Q: What does DD-r2SCAN give for the Vac(O)-Sc(Hf) complex in m-hafnium oxide (O site type: 3 × Hf at mean 2.08 Å, spin polarization 0 μB at q = +1 and 1 μB at q = 0, metastable minimum used for q = 0) (remark: the host also self-traps holes; such values missed their lab check)?
A: The vertical transition energy for radiative hole capture, initial charge state 0 is 3.18 eV and the Franck-Condon photoionization energy for hole release from charge +1 is 5.81 eV.